DFT results

ordered Cd0.25Zn0.75O (space group No. 160) by DFT-PBEsol => lowest optical phonon at the zone centre (negative if imaginary) 40.30 cm⁻¹